DFT results

MgCd4S5 (Imm2); HSE06 hybrid DFT; theoretical band gap: 2.46 eV
TaCuGe$_2$ (P4/nmm); r2SCAN+SOC; density of states within about 0.2 eV of the Fermi level: 0.233 states/eV per atom
ordered Al$_{0.5}$In$_{0.5}$Se (Cm); RPA@r2SCAN; energy of formation: -0.79 eV/atom
YZrN$_2$ (R$\bar{3}$m); GGA-PBEsol; elastic Debye temperature: 681.1 K
HfZr$_3$CN$_3$ (Pmm2); GGA-PBEsol (remark: doubtful: the k-mesh, or the interpolation on it, may be too coarse); density of states within about 0.2 eV of the Fermi level: 0.306 states/eV per atom
MoVS$_2$Se$_2$ (P3m1), under 2 GPa pressure; rVV10; volume: 18.9 Å³/atom
La$_3$AuGa$_2$ (P4/mmm), biaxially strained by -1.5% in the (001) plane; HSE06 hybrid DFT; volume: 26.9 Å³/atom
ordered GeS$_{1.5}$Se$_{0.5}$ (Pm), biaxially strained by +2% in the (100) plane; rVV10; energy relative to the unstrained cell: 7.517 meV/atom; mean in-plane stress, positive in tension: 2.725 GPa
Au$_3$AsTe$_4$ (I$\bar{4}$2m), constrained to the Cu$_3$AsTe$_4$ lattice; HSE12s; density of states within about 0.2 eV of the Fermi level: 0.135 states/eV per atom
GeSi$_2$C$_3$ (Cm), biaxially strained by +1% in the (001) plane; vdW-DF2; volume: 12.2 Å³/atom
germanium ditelluride (P$\bar{3}$m1); HSE06 hybrid DFT; lowest optical phonon at the zone centre (negative if imaginary): 113.1 cm⁻¹
ordered In$_{0.2}$Ga$_{0.8}$P$_{0.6}$As$_{0.4}$ (Imm2); r2SCAN+D4; hole mass (harmonic mean over directions): 0.191 m_e